Crystal; System; Method; Remark; Energy gained by relaxing the in-plane lattice [meV per cation]
Pca2_1 HfO2 (111) slab in vacuum (3 cation layers); polarization axis c, lattice free to relax in plane, areas based on the as-cleaved geometry, adsorbate-free; r²SCAN+rVV10; "not checked against measurements; includes the effect of the field from its faces' net charge"; 35.6